Simulation summary

Calculations on KLaHf2O6 (#38) with PBEsol yield a mean electron effective mass of 0.62 electron masses.
With PBEsol, we obtain for SrO (Pm-3m) a mean electron effective mass of 0.49 electron masses. As measured, SrO (Fm-3m) has an electron mass of 0.77 m_e (polaron, Hall mobility).
With r2SCAN+D3(BJ), we obtain for ordered Al0.5Ga0.5Se (#8) (remark: doubtful) a mean electron effective mass of 0.44 electron masses.
With MS-PBEl, we obtain for MgAl2Se4 (#40) a mean electron effective mass of 0.26 electron masses.
Calculations on YGaH4F2 (#139) with r2SCAN yield a mean electron effective mass of 0.85 electron masses.
Calculations on In2PbS5 (P1) (on the lattice of In2SnS5) with PBEsol yield a mean electron effective mass of 0.21 electron masses.
With HISS, we obtain for CdPb4Se3Te2 (#8) a mean electron effective mass of 0.17 electron masses.
Calculations on P2Se3 (#164) with HSE06+D3(BJ) yield a mean electron effective mass of 0.10 electron masses.